With r2SCAN+rVV10, we obtain for Cu2HgBeO5 (P21/c) a theoretical energy gap of 0.55 eV. Calculations on Cs₈Pb₃Sn₂S₄ (P1) with HSE06 yield a theoretical energy gap of 1.28 eV.